Computed values

r2SCAN gives an O atom (bonded to 1 In and 2 Ga at 1.84 to 2.20 Å) in amorphous InGaO_x (In/Ga = 1/2) (no defects, quench #7) (remark: such values missed their lab check; a learned potential made the glass) a ¹⁷O QCC (C_Q) of -4.31 MHz and an asymmetry parameter η of the electric field gradient tensor of 0.53.
r2SCAN+rVV10 predicts that the etch step (*Si)(*SiH)2Si• + XeF2(g) → (*Si)(*SiH)2SiF + XeF(g) (the dangling bond taking F from XeF2) on hydrogen-terminated silicon (110) with one Si-H bond per top-layer atom (computational cell spanning 1.25 nm² in the surface plane) (remark: its k-points omit Γ, so the gap may be too wide) has a HOMO level of the slab before the etch step (E_vac = 0) of -5.07 eV and a lowest unoccupied orbital energy of the initial slab on the absolute vacuum scale of -3.87 eV.
r2SCAN on HSE06 geometries predicts that a pair made of titanium on the hafnium site and a missing oxygen atom in hafnon (hafnium silicate) (charge -2, spin 1, about Cs symmetry, nucleus: O with 1 Si at 1.61 Å, 1 Hf at 2.06 Å and 1 Ti at 2.27 Å, 2.27 Å from the atom with the most spin, mean of 2 alike) (remark: in a test radical the isotropic part was over 25% off the all-electron value) has a ¹⁷O A_iso of -2.80 MHz and an axial component of the ¹⁷O hyperfine tensor, (A∥ − A_iso)/2 of -1.36 MHz.
r2SCAN+rVV10 predicts that Ca-doped wurtzite ZnO with Ca on 8.33% of cation sites (film orientation (0001), biaxial strain +3%, one Zn44Ca4O48 SQS, switching path: uniform, via layered hexagonal) has an average anion displacement during polarization switching, measured against the cations of 0.967 Å and an effective charge per anion over the polarization reversal path of -2.10 e.
HSE06 predicts that the N dopant at the O site of amorphous Ga-Zn-O with cation ratio Ga:Zn = 2:1 (original local environment of the O site: 2 Ga at 1.94 and 2.13 Å, 2 Zn at 1.97 and 1.98 Å) (remark: a learned potential made the glass; not checked against measurements, and a related check on crystals missed; a single hole may be bound too weakly; one site in one model; includes a lasting rearrangement of the glass) has a (+/0) charge transition level below the CBM of 1.27 eV and a (+/0) charge transition level above the VBM of 1.82 eV.
optB88-vdW//rev-vdW-DF2 gives the dissociation of adsorbed MoF6 into adsorbed MoF5 and F on Mo/Si-terminated tetragonal MoSi2(110) (remark: this method puts whole depositions too far uphill) a ΔEr (each adsorbed species calculated separately) of -1.68 eV.
r2SCAN gives a pair made of silicon on the hafnium site and strontium on the hafnium site in HfZrO4 (HZO) (Pc, #7) (polar orthorhombic phase, Hf and Zr in alternate (001) planes, charge -2, C1 symmetry, local vibrational mode: the 3rd highest of 3, mainly a stretch of O-Si) (remark: its lab check passed, but had no case like this; may lie within the host's longitudinal optical band) a ²⁸Si→³⁰Si isotope shift of the harmonic frequency for the defect's Si atom of -6.8 1/cm and a change in harmonic vibrational frequency on ¹⁸O labelling of one ¹⁶O lying 1.67 Å from the Si of the defect of -25.6 1/cm.
PBE0-D3(BJ)/SMD//B3LYP-D4 gives the aqueous cleavage of the Si-H bond of Si-H on the dimer of a nine-atom cage cut from Si(100) and capped with H (a cluster model of silicon) by HF with H3O⁺ (adduct-free direct pathway, 1 M etchant as a preformed complex, 3 added explicit waters) (remark: this method missed its lab check; the change with temperature is unreliable) a log10 of the pseudo-first-order Eyring rate constant per bond in s⁻¹ at 80 °C and 1 mol/L preassociated etchant of -7.9.
HISS gives the N dopant at the O site of amorphous Ga-Zn-O with cation ratio Ga:Zn = 1:1 (site: O, original bonds: O–Ga 1.85 Å, O–Ga 1.89 Å, O–Zn 1.97 Å) (remark: a learned potential made the glass; not checked against measurements, and a related check on crystals missed; a single hole may be bound too weakly; one site in one model; includes a lasting rearrangement of the glass) an effective correlation energy U_eff of 0.31 eV.
r2SCAN predicts that lithium on the magnesium site in MgSe4Zn3 (P-43m, #215) (atomically ordered alloy) has a Q_Bader(Li), q = -1 of 0.87 e.
DD-PBE0 on HSE06 geometries predicts that a pair made of calcium on the gallium site and a missing oxygen atom in beta-gallium oxide (C2/m, #12) (charge +2, spin 1/2, on the Ga site with 4 O at a mean 1.84 Å and the O site with 3 Ga at a mean 1.91 Å, about C1 symmetry, nucleus: Ga with 4 O at 1.83 to 1.86 Å, 3.36 Å from the atom with the most spin) (remark: the isotropic part lacks core polarization) has an isotropic hf interaction constant a of ⁶⁹Ga of -13.6 MHz and a b(⁶⁹Ga) (axial hf term, A∥ = a + 2b) of 0.50 MHz.
rev-vdW-DF2 gives the band of the Ru-F stretch of F bonded to Ru and W (mixed with the skeletal bend at W bonded to five F and three Ru; one mode per cell) at the reacting site after the step WF6 → WF5* + F* on bare Ru(0001) (1.0 nm² cell) (remark: the product may have lower forms) a mean bond distance of the stretching bonds of 2.260 Å.
PBEsol ΔSCF on r2SCAN+rVV10 geometries predicts that a surface Ge atom (bonded to 3 Ge, and to N of the adsorbate; 0.3 Å below the adsorbate-free surface's top heavy atom) beside reacted Ta(NMe2)5 (split into C8H24N4Ta (on Ge) and C2H6N (on Ge)) on bare Ge(100) p(2×2) surface with tilted dimers (adsorption density 0.78 nm⁻²) (remark: its lab check passed, but had no case like this; a 3p hole stands in for the 3d one; other products may be lower) has a Ge 3d5/2 BE (vs. E_vac of the adsorbate-free surface, one-point calibration to experiment) of 33.79 eV and a ΔBE(Ge 3d5/2) vs. the substrate peak of -0.03 eV.
PBE0-D3(BJ) on r2SCAN+rVV10 geometries gives one He atom in glassy Hf2Si2O5N2 (at one cell's bottleneck, in a ring of 2 Hf, 6 Si, 1 N and 7 O atoms, centred 1.97 Å from the nearest atom of the undisturbed glass, closest contact He to O 2.19 Å) (remark: not checked against measurements; a learned potential made the glass) an activation energy for permeation, from the gas phase to the top of the easiest path through the glass of 0.59 eV and a bottleneck energy of the easiest diffusion path through the glass, relative to the most stable site of 0.62 eV.
r2SCAN with a full core hole predicts that a random O atom in amorphous InGaZnO4 of low density (4.75 g/cm³) (defect-free) (remark: such values missed their lab check; a learned potential made the glass) has a mean O K-edge centroid energy for 64 sites (528–548 eV window, 1 eV broadening, calibrated against the experimental ZnO peak) of 538.52 eV, a spectral centre of mass of the O K-edge absorption (528 to 548 eV, 1 eV smearing, calibrated using the measured peak of ZnO, minimum among 64 sites) of 538.02 eV, a centroid energy Ec of the O K-edge X-ray absorption spectrum (integration window 528–548 eV, 1 eV broadening, measured ZnO peak as energy calibrant, largest value for 64 sites) of 539.13 eV, an O K-edge centroid scatter (1σ, 64 sites) of 0.21 eV, a mean O K-edge absorption centroid energy of the 7 O atoms bonded to 2 Ga and 1 Zn (window 528–548 eV, broadening 1 eV, energy scale calibrated to the measured peak of ZnO) of 538.61 eV and a mean O K-edge absorption centroid energy of the 9 O atoms bonded to 2 In and 1 Ga (window 528–548 eV, broadening 1 eV, energy scale calibrated to the measured peak of ZnO) of 538.46 eV.
DD-PBE0 on HSE06 geometries gives nickel on the aluminum site in alpha-alumina (R-3c, #167) (charge -1, spin 1, about C3 symmetry, nucleus: Ni with 6 O at 1.98 to 2.07 Å, part of the defect and with the most spin) a net spin within the atom's Voronoi cell of 1.749 electrons.